DFT results

DFT-r2SCAN run on yttrium copper arsenide (YCu2As2) (P-3m1) finished: lattice constant a = 4.053 Å, lattice constant c = 6.532 Å, density = 6.538 g/cm³, mean distance to the nearest neighbour = 2.518 Å
DFT-r2SCAN run on gallium aluminum nitride (GaAl2N3) (I-4m2), -3% strain applied along the [001] axis finished: lattice constant a = 3.158 Å, lattice constant c = 12.81 Å, density = 4.307 g/cm³, mean distance to the nearest neighbour = 1.896 Å, shortest distance from Al to its first shell of neighbours = 1.885 Å, longest distance from Al to its first shell of neighbours = 1.891 Å